Crystal  Case  Method  Remark  Result
α-quartz SiO2(10-10) with 7.6 vicinal silanols per nm²  C atom (bonded to 3 H and Al; C-Al 1.96 Å) of intact adsorbed AlMe2Cl, coverage 0.76 per nm²  PBEsol ΔSCF on r2SCAN+rVV10 geometries  not checked against measurements  C 1s binding energy shift relative to C bonded to 3 H and Al in gas-phase AlMe2Cl -0.99 eV
O-covered Mo(110) (0.50 ML, threefold sites, 2×1)  C atom (in CH3; bonded to 3 H, and to 3 Mo of the surface) of the adsorbed product of the step InMe3 → InMe2* + Me*, coverage 0.89 per nm²  RPBE ΔSCF on r2SCAN+rVV10 geometries  not checked against measurements; the product may have lower forms  ΔBE(C 1s) vs. C bonded to 3 H and In in InMe3(g) (adsorbate-free surface work function added) -0.54 eV
Ru(0001), with a quarter layer of O in hcp hollows (2×2)  C atom (in C7H9Ru; bonded to H, 2 C and Ru; one of 4 alike) of the adsorbed product of the step Ru(EtCp)2 → Ru(EtCp)* + EtCp*, coverage 0.99 per nm²  RPBE ΔSCF on r2SCAN+rVV10 geometries  not checked against measurements; the product may have lower forms  core-level C 1s binding-energy shift (relative to C bonded to H, 2 C and Ru in gaseous Ru(EtCp)2, the lower in binding energy of 2 such, after adding the adsorbate-free surface's work function) 0.11 eV
hydroxyl-terminated hexagonal La2O3(0001) with a surface OH density of 10.0 nm⁻²  C atom (in C6H18N3Ta; bonded to 3 H and N; one of 6 alike) of the adsorbed product of the step O-H* + O-Ta(NMe2)4* → (O)2Ta(NMe2)3* + HNMe2 (earlier: Ta(NMe2)5 binds at O-H and loses NMe2 as HNMe2), coverage 0.83 per nm²  r2SCAN ΔSCF on r2SCAN+rVV10 geometries  not checked against measurements; one of several forms of this termination; the surface is metastable, as it has a lower form; the product may have lower forms; a little less sure, as it converged slowly  C 1s XPS binding-energy shift relative to C bonded to 3 H and N in gas-phase pentakis(dimethylamino)tantalum -1.59 eV; final-state (screening) part of the C 1s shift (relative to C bonded to 3 H and N in gaseous Ta(NMe2)5) -0.80 eV